{"formula": "RuPb2", "sg": "P42/mnm", "case": "(100) surface, 13.5 Å film", "xc": "PW91", "work function φ [eV]": 3.92}
{"formula": "PdNi3Si4", "sg": "P21/m", "case": "(010) face, film thickness 8.5 Å", "xc": "GGA-PBE", "work function φ [eV]": 4.73}
{"formula": "TaNb2C3", "sg": "P-3m1", "case": "(10-10) face, film thickness 8.2 Å", "xc": "GGA-PBEsol", "work function φ [eV]": 4.13}
{"formula": "Ni2TlS2", "case": "film, in (101) orientation,, slab thickness of about 7 Å", "xc": "r²SCAN", "work function φ [eV]": 4.89}
{"formula": "β-Sn", "sg": "I41/amd", "case": "(100) surface, 11.9 Å film", "xc": "GGA-PBEsol", "work function φ [eV]": 4.14, "lab value": "work function = 4.4 eV ((100) face)"}
{"formula": "SnBi", "case": "(100) film, about 9 Å thick", "xc": "r²SCAN", "work function φ [eV]": 4.28}
{"formula": "W", "case": "(001) film, about 8 Å thick, with In for the outermost W", "xc": "RPBE", "work function φ [eV]": 4.30}
{"formula": "PtNiSi2", "sg": "Pmn21", "case": "(100) surface, 7.0 Å film", "xc": "RPBE", "work function φ [eV]": 4.70}
{"formula": "FeB-type HfSi", "sg": "Pnma", "case": "(100) surface, 17.1 Å film", "xc": "r²SCAN", "work function φ [eV]": 2.67}
{"formula": "FeTi2S4", "sg": "C2/m", "case": "(001) surface, 5.0 Å film", "xc": "r²SCAN", "remark": "doubtful", "work function φ [eV]": 5.20}
{"formula": "RuO2", "sg": "P42/mnm", "case": "(001) surface, 6.2 Å film", "xc": "GGA-PBEsol", "work function φ [eV]": 4.46, "lab value": "RuO2 (P42/mnm): work function = 4.8 eV"}
{"formula": "FeSi-type RuSi", "sg": "P213", "case": "(001) face, film thickness 9.4 Å", "xc": "GGA-PBEsol", "work function φ [eV]": 4.69}